{"formula": "Sb₂Te₃", "sg": "P3̄m1", "xc": "DFT-LDA", "calculated lowest direct band-gap energy E_dir [eV]": 0.269}
{"formula": "MgScAlO₄", "sg": "Imma", "xc": "GW (G₀W₀@r2SCAN)", "calculated band gap [eV]": 6.92}